Simulation summary

Calculations on the reaction MeSH → SMe* + H* (by S-H scission, opening one of the surface's Si-O bonds; MeSH = methanethiol) on amorphous SiO2 with 4.1 OH per nm² (1.45 nm² cell) with ωB97M-V//r²SCAN+rVV10 (remark: r2SCAN+rVV10 missed its lab check on barriers; a lower path may exist; one patch of a glass that a learned potential made; the slab has a lower form) yield an Ea from the adsorbed state of 1.93 eV and a ΔETS (vs. separated reactants) of 1.28 eV.
Calculations on the etch step (*Si)3Si(NH2) + HCl(g) → (*Si)2SiCl(NH2) + *SiH (HCl breaking the Si-Si back bond) on Si(111):H (1 H per top Si) (periodic slab with a lateral area of 1.15 nm²) with r²SCAN+rVV10 (remark: this method missed its lab check on barriers; a lower path may exist) yield an energy barrier from the adsorbed reactants to the transition state of 1.65 eV, a transition state energy ETS referenced to the free reactants of 1.28 eV and a backward activation energy Ea,b of 1.24 eV.